Sr₃Co₂O₅Br₂ [Imm2]
functional: r²SCAN+U+rVV10
average volume per atom: 16.3 Å^3/atom

orthorhombic perovskite ScCrO₃
functional: DFT (r2SCAN)
average volume per atom: 9.9 Å^3/atom